First-principles data

| Crystal | Symmetry | Case | Functional | Remark | γus (normal relaxation only) [mJ/m²] |
|---|---|---|---|---|---|
| hexagonal SnCo | P6/mmm, hexagonal | shear displacement of 1/3[11-20] across the (0001) slip plane, cut between adjacent atomic planes with a spacing of 2.10 Å | RPBE on r2SCAN geometries | not checked against measurements | 1062 |